Calculated properties

| Compound | Case | Method | Remark | Result |
|---|---|---|---|---|
| antipolar Pbca Hf₀.₅Zr₀.₅O₂ co-doped with 6.25% Gd and 3.12% Ti on the cation sublattice and charge-compensated by 1.56% vacancies on the O sublattice | unstressed, disorder represented by a single Zr₁₅Hf₁₄Gd₂TiO₆₃ quasirandom cell | r2SCAN+rVV10 | - | mean Gd charge state from Bader partitioning, positive for electron loss 2.21 e; mean Hf charge state from Bader partitioning, positive for electron loss 2.72 e; mean Zr charge state from Bader partitioning, positive for electron loss 2.69 e; mean Ti charge state from Bader partitioning, positive for electron loss 2.35 e; mean O charge state from Bader partitioning, positive for electron loss -1.35 e |
| Gd-doped tetragonal (P42/nmc) ZrO₂ with Gd on 6.25% of cation sites and compensating vacancies on 1.56% of O sites | Zr₃₀Gd₂O₆₃ SQS supercell, one configuration, matched to the polar phase's (111) plane at +3% biaxial strain, own lowest-energy orientation | r2SCAN+rVV10 | the tetragonal cell is distorted, and is tetragonal only on average | mean Gd charge state from Bader partitioning, positive for electron loss 2.23 e; mean Zr charge state from Bader partitioning, positive for electron loss 2.69 e; mean O charge state from Bader partitioning, positive for electron loss -1.35 e |
| antipolar Pbca ZrO₂ co-doped with 12.5% Gd and 6.25% Ge on the cation sublattice and charge-compensated by 3.12% vacancies on the O sublattice | unstressed, disorder represented by a single Zr₂₆Gd₄Ge₂O₆₂ quasirandom cell | r2SCAN+rVV10 | - | mean Gd charge state from Bader partitioning, positive for electron loss 2.22 e; mean Zr charge state from Bader partitioning, positive for electron loss 2.68 e; mean Ge charge state from Bader partitioning, positive for electron loss 2.48 e; mean O charge state from Bader partitioning, positive for electron loss -1.35 e |
| Gd-doped polar orthorhombic Hf₀.₅Zr₀.₅O₂ (Pca2₁) with Gd on 6.25% of cation sites and charge-compensating vacancies on 1.56% of O sites | Hf₁₅Zr₁₅Gd₂O₆₃ SQS supercell, one configuration, matched to the polar phase's (001) plane at -1% biaxial strain, own lowest-energy orientation | r2SCAN+rVV10 | - | mean Gd charge state from Bader partitioning, positive for electron loss 2.19 e; mean Hf charge state from Bader partitioning, positive for electron loss 2.73 e; mean Zr charge state from Bader partitioning, positive for electron loss 2.68 e; mean O charge state from Bader partitioning, positive for electron loss -1.36 e |
| Gd-doped tetragonal (P42/nmc) ZrO₂ with Gd on 12.5% of cation sites and compensating vacancies on 3.12% of O sites | Zr₂₈Gd₄O₆₂ SQS supercell, one configuration, matched to the polar phase's (001) plane at 0% biaxial strain, own lowest-energy orientation | r2SCAN+rVV10 | the tetragonal cell is distorted, and is tetragonal only on average | mean Gd charge state from Bader partitioning, positive for electron loss 2.22 e; mean Zr charge state from Bader partitioning, positive for electron loss 2.69 e; mean O charge state from Bader partitioning, positive for electron loss -1.36 e |
| Gd/F co-doped HfO₂ (antipolar o-phase, Pbca, 3.12% Gd on cation sites, 1.56% F on anion sites) | unstressed, disorder represented by a single Hf₃₁GdO₆₃F quasirandom cell | r2SCAN+rVV10 | - | mean Gd charge state from Bader partitioning, positive for electron loss 2.22 e; mean Hf charge state from Bader partitioning, positive for electron loss 2.73 e; mean O charge state from Bader partitioning, positive for electron loss -1.37 e; mean F charge state from Bader partitioning, positive for electron loss -0.82 e |
| polar orthorhombic (Pca21) ZrO₂ with Gd on 12.5% of the cation sites and Nb on 12.5% of the cation sites | unstressed, disorder represented by a single Zr₂₄Gd₄Nb₄O₆₄ quasirandom cell | r2SCAN+rVV10 | - | mean Gd charge state from Bader partitioning, positive for electron loss 2.21 e; mean Zr charge state from Bader partitioning, positive for electron loss 2.69 e; mean Nb charge state from Bader partitioning, positive for electron loss 2.87 e; mean O charge state from Bader partitioning, positive for electron loss -1.32 e |
| Gd-doped polar orthorhombic Hf₀.₅Zr₀.₅O₂ (Pca2₁) with Gd on 12.5% of cation sites and charge-compensating vacancies on 3.12% of O sites | (001) film, +2% epitaxial strain, one Hf₁₄Zr₁₄Gd₄O₆₂ SQS supercell | r2SCAN+rVV10 | - | mean Gd charge state from Bader partitioning, positive for electron loss 2.21 e; mean Hf charge state from Bader partitioning, positive for electron loss 2.72 e; mean Zr charge state from Bader partitioning, positive for electron loss 2.68 e; mean O charge state from Bader partitioning, positive for electron loss -1.36 e |
| non-polar orthorhombic (Pbcn) HfO2 with Gd on 6.25% of the cation sites and Nb on 6.25% of the cation sites | stress-free, one quasi-random Hf28Gd2Nb2O64 cell | r2SCAN+rVV10 | - | mean Gd charge state from Bader partitioning, positive for electron loss 2.23 e; mean Hf charge state from Bader partitioning, positive for electron loss 2.74 e; mean Nb charge state from Bader partitioning, positive for electron loss 2.90 e; mean O charge state from Bader partitioning, positive for electron loss -1.36 e |
| monoclinic (P21/c) ZrO2 with Gd on 3.12% of the cation sites and Nb on 3.12% of the cation sites | stress-free, one quasi-random Zr30GdNbO64 cell | r2SCAN+rVV10 | - | mean Gd charge state from Bader partitioning, positive for electron loss 2.19 e; mean Zr charge state from Bader partitioning, positive for electron loss 2.68 e; mean Nb charge state from Bader partitioning, positive for electron loss 2.87 e; mean O charge state from Bader partitioning, positive for electron loss -1.34 e |
| Gd,Ti-codoped m-HfO₂ (P21/c), 6.25% Gd and 3.12% Ti per cation site, compensating V_O on 1.56% of O sites | unstressed, disorder represented by a single Hf₂₉Gd₂TiO₆₃ quasirandom cell | r2SCAN+rVV10 | - | mean Gd charge state from Bader partitioning, positive for electron loss 2.20 e; mean Hf charge state from Bader partitioning, positive for electron loss 2.72 e; mean Ti charge state from Bader partitioning, positive for electron loss 2.31 e; mean O charge state from Bader partitioning, positive for electron loss -1.36 e |
| centrosymmetric orthorhombic (Pbcn) HfO₂ with Gd dopants on 6.25% of the metal sites and dopant-compensating vacancies on 1.56% of the O sites | unstressed, disorder represented by a single Hf₃₀Gd₂O₆₃ quasirandom cell | r2SCAN+rVV10 | - | mean Gd charge state from Bader partitioning, positive for electron loss 2.21 e; mean Hf charge state from Bader partitioning, positive for electron loss 2.73 e; mean O charge state from Bader partitioning, positive for electron loss -1.37 e |
| Gd/Nb co-doped orthorhombic Pbcn HfO₂ with 3.12% Gd and 3.12% Nb on the cation sites | unstressed, disorder represented by a single Hf₃₀GdNbO₆₄ quasirandom cell | r2SCAN+rVV10 | - | mean Gd charge state from Bader partitioning, positive for electron loss 2.23 e; mean Hf charge state from Bader partitioning, positive for electron loss 2.74 e; mean Nb charge state from Bader partitioning, positive for electron loss 2.90 e; mean O charge state from Bader partitioning, positive for electron loss -1.36 e |
| Gd,Sc-codoped m-ZrO₂ (P21/c), 3.12% Gd and 3.12% Sc per cation site, compensating V_O on 1.56% of O sites | unstressed, disorder represented by a single Zr₃₀GdScO₆₃ quasirandom cell | r2SCAN+rVV10 | - | mean Gd charge state from Bader partitioning, positive for electron loss 2.20 e; mean Zr charge state from Bader partitioning, positive for electron loss 2.68 e; mean Sc charge state from Bader partitioning, positive for electron loss 2.09 e; mean O charge state from Bader partitioning, positive for electron loss -1.34 e |
| vacancy-compensated Gd-doped ZrO₂ (monoclinic, P21/c) with 12.5% Gd on cation sites and 3.12% vacancies on O sites | unstressed, disorder represented by a single Zr₂₈Gd₄O₆₂ quasirandom cell | r2SCAN+rVV10 | - | mean Gd charge state from Bader partitioning, positive for electron loss 2.20 e; mean Zr charge state from Bader partitioning, positive for electron loss 2.67 e; mean O charge state from Bader partitioning, positive for electron loss -1.35 e |
| polar orthorhombic (Pca21) Hf0.5Zr0.5O2 with Gd on 3.12% of the cation sites and Ta on 3.12% of the cation sites | stress-free, one quasi-random Hf15Zr15GdTaO64 cell | r2SCAN+rVV10 | - | mean Gd charge state from Bader partitioning, positive for electron loss 2.21 e; mean Hf charge state from Bader partitioning, positive for electron loss 2.73 e; mean Zr charge state from Bader partitioning, positive for electron loss 2.69 e; mean Ta charge state from Bader partitioning, positive for electron loss 3.04 e; mean O charge state from Bader partitioning, positive for electron loss -1.35 e |
| polar orthorhombic ZrO₂ whose cation sites are 3.12% Gd and 3.12% Ga, with 1.56% of the O sites vacant to compensate | unstressed, disorder represented by a single Zr₃₀GdGaO₆₃ quasirandom cell | r2SCAN+rVV10 | - | mean Gd charge state from Bader partitioning, positive for electron loss 2.21 e; mean Zr charge state from Bader partitioning, positive for electron loss 2.69 e; mean Ga charge state from Bader partitioning, positive for electron loss 1.99 e; mean O charge state from Bader partitioning, positive for electron loss -1.35 e |
| monoclinic (P21/c) ZrO₂ with Gd on 3.12% of cation sites and F on 1.56% of anion sites | unstressed, disorder represented by a single Zr₃₁GdO₆₃F quasirandom cell | r2SCAN+rVV10 | - | mean Gd charge state from Bader partitioning, positive for electron loss 2.21 e; mean Zr charge state from Bader partitioning, positive for electron loss 2.68 e; mean O charge state from Bader partitioning, positive for electron loss -1.34 e; mean F charge state from Bader partitioning, positive for electron loss -0.81 e |
| P21/c monoclinic phase of Hf₀.₅Zr₀.₅O₂ with Gd dopants on 12.5% of cation sites and Ta co-dopants on 12.5% | unstressed, disorder represented by a single Hf₁₂Zr₁₂Gd₄Ta₄O₆₄ quasirandom cell | r2SCAN+rVV10 | - | mean Gd charge state from Bader partitioning, positive for electron loss 2.19 e; mean Hf charge state from Bader partitioning, positive for electron loss 2.72 e; mean Zr charge state from Bader partitioning, positive for electron loss 2.68 e; mean Ta charge state from Bader partitioning, positive for electron loss 3.03 e; mean O charge state from Bader partitioning, positive for electron loss -1.34 e |
| HfO₂:Gd,Ce (Pbcn, cation fractions 6.25% Gd and 3.12% Ce, compensating V_O on 1.56% of O sites) | unstressed, disorder represented by a single Hf₂₉Gd₂CeO₆₃ quasirandom cell | r2SCAN+rVV10 | - | mean Gd charge state from Bader partitioning, positive for electron loss 2.23 e; mean Hf charge state from Bader partitioning, positive for electron loss 2.73 e; mean Ce charge state from Bader partitioning, positive for electron loss 2.44 e; mean O charge state from Bader partitioning, positive for electron loss -1.36 e |
| Gd/Ta co-doped tetragonal HfO₂ (P42/nmc) with 3.12% Gd and 3.12% Ta on the cation sites | unstressed, disorder represented by a single Hf₃₀GdTaO₆₄ quasirandom cell | r2SCAN+rVV10 | the atoms moved further after the cell was relaxed, which leaves some stress | mean Gd charge state from Bader partitioning, positive for electron loss 2.22 e; mean Hf charge state from Bader partitioning, positive for electron loss 2.74 e; mean Ta charge state from Bader partitioning, positive for electron loss 3.02 e; mean O charge state from Bader partitioning, positive for electron loss -1.37 e |
| P21/c monoclinic phase of Hf₀.₅Zr₀.₅O₂ with Gd dopants on 6.25% of cation sites and Ta co-dopants on 6.25% | unstressed, disorder represented by a single Hf₁₄Zr₁₄Gd₂Ta₂O₆₄ quasirandom cell | r2SCAN+rVV10 | - | mean Gd charge state from Bader partitioning, positive for electron loss 2.19 e; mean Hf charge state from Bader partitioning, positive for electron loss 2.72 e; mean Zr charge state from Bader partitioning, positive for electron loss 2.68 e; mean Ta charge state from Bader partitioning, positive for electron loss 3.04 e; mean O charge state from Bader partitioning, positive for electron loss -1.35 e |
| Gd-doped polar orthorhombic HfO₂ (Pca2₁) with Gd on 6.25% of cation sites and charge-compensating vacancies on 1.56% of O sites | (001) film, -2% epitaxial strain, one Hf₃₀Gd₂O₆₃ SQS supercell | r2SCAN+rVV10 | - | mean Gd charge state from Bader partitioning, positive for electron loss 2.19 e; mean Hf charge state from Bader partitioning, positive for electron loss 2.72 e; mean O charge state from Bader partitioning, positive for electron loss -1.36 e |